Q: What does PET-OMat-S (machine-learned potential) give for Co3PtNi2 in C2/m, no. 12?
A: The heat of formation is -0.01 eV per atom.

Q: What does PBEsol give for Mg3Zn4Se7 in R3m, no. 160?
A: The heat of formation is -0.89 eV per atom.